K2SbNbO6 in Pm, neutral point defect V_O (site 3 of 5), 30-atom supercell, referenced to the pure elements | SevenNet-0 (machine-learned potential) | E_form: 3.5 eV
Al7Cu in C2/m, neutral point defect V_Al (site 3 of 4), in the aluminum-rich limit, using a cell of 24 atoms | DFT-r2SCAN | E_form: 0.9 eV
NbNa2SbO6 in R3, neutral point defect Sb_Nb, 40-atom supercell, referenced to the pure elements | DFT-r2SCAN (remark: doubtful: it includes the strain energy of another functional's geometry) | E_form: 4.3 eV
pyrite-type ZnSe2, neutral point defect V_Zn, in the zinc-rich limit, using a cell of 24 atoms | DFT (LDA) (remark: doubtful: it includes the strain energy of another functional's geometry) | E_form: 1.9 eV
Ti2Hf2C3N in R3m, neutral point defect C_N, 32-atom supercell, referenced to the pure elements | PET-OMat-S (machine-learned potential) | E_form: 1.9 eV
SnSi7 in Cmm2, neutral Si vacancy (site 2 of 5), 24-atom cell, Sn-rich | MS2 (remark: doubtful: it includes the strain energy of another functional's geometry) | E_form: 2.7 eV
tetragonal SnBaF4, neutral point defect V_Sn, 24-atom supercell, referenced to the pure elements | DFT (LDA) (remark: doubtful: it includes the strain energy of another functional's geometry) | E_form: 2.3 eV
AlTaO4 in C2/m, neutral Ta-on-Al antisite, 36-atom cell, from the pure elements | SevenNet-l3i5 (machine-learned potential) | E_form: 3.0 eV
VTi3O8 in Pm, neutral point defect Vac_O (site 6 of 8), 24-atom supercell, referenced to the pure elements | DFT (LDA) (remark: doubtful: it includes the strain energy of another functional's geometry) | E_form: 6.2 eV
Be4CuZn in F-43m, neutral Cu-on-Zn antisite, 48-atom cell, from the pure elements | DFT-PBEsol (remark: doubtful: it includes the strain energy of another functional's geometry) | E_form: -0.4 eV
SnSi2Ge3 in P3m1, neutral point defect Ge_Si (site 2 of 2), 24-atom supercell, referenced to the pure elements | PET-MAD-S 1.6 (machine-learned potential) | E_form: -0.1 eV
InGa2AlO6 in R3, neutral O vacancy (site 1 of 2), 40-atom cell, from the pure elements | MACE-MPA-0 (machine-learned potential) | E_form: 4.7 eV
SnSi11 in Cm, neutral point defect V_Si (site 9 of 11), in the silicon-rich limit, using a cell of 36 atoms | DFT-r2SCAN | E_form: 3.8 eV
NbTaY2O8 in C2, neutral point defect V_O (site 4 of 4), 24-atom supercell, referenced to the pure elements | DFT-PBE | E_form: 6.1 eV
FeB-type TiSi, neutral point defect V_Ti, in the titanium-rich limit, using a cell of 32 atoms | DFT-PBEsol (remark: doubtful: it includes the strain energy of another functional's geometry) | E_form: 3.6 eV
GaInTe2, neutral point defect V_Te (next to 3 Ga) in a sheet, 36-atom supercell, referenced to the pure elements | DFT-PBEsol | E_form: 2.7 eV
Zr2HfN3 in I4/mmm, neutral point defect V_N (next to 1 Hf and 5 Zr), 30-atom supercell, referenced to the pure elements | DFT-PBEsol | E_form: 3.5 eV
W2LaNaO8 in C2, neutral point defect V_W (site 1 of 2), 24-atom supercell, referenced to the pure elements | vdW-DF-cx (remark: doubtful: it includes the strain energy of another functional's geometry) | E_form: 11.9 eV
NbTa3 in Fm-3m, neutral point defect Ta_Nb, in the niobium-rich limit, using a cell of 32 atoms | MS2 (remark: doubtful: it includes the strain energy of another functional's geometry) | E_form: 0.0 eV
γ-Si3N4 in Fd-3m, neutral Si vacancy (4-fold site), 28-atom cell, N-rich | LAK (remark: doubtful: it includes the strain energy of another functional's geometry) | E_form: 6.6 eV
3C-GeC, neutral point defect V_C, in the carbon-rich limit, using a cell of 32 atoms | DFT-PBEsol (remark: doubtful) | E_form: 2.8 eV
Ga2In2SSe3 in P3m1, neutral point defect V_S, 32-atom supercell, referenced to the pure elements | r2SCAN+D3(BJ) (remark: doubtful: it includes the strain energy of another functional's geometry) | E_form: 3.8 eV
CdHg2Zn2Te5 in Imm2, neutral Zn vacancy (site 1 of 2), 30-atom cell, from the pure elements | PW91 (remark: doubtful: it includes the strain energy of another functional's geometry) | E_form: 1.9 eV
BiSbS3 in P-1, neutral point defect S_Sb, 30-atom supercell, referenced to the pure elements | PBE+D3(BJ) | E_form: 1.5 eV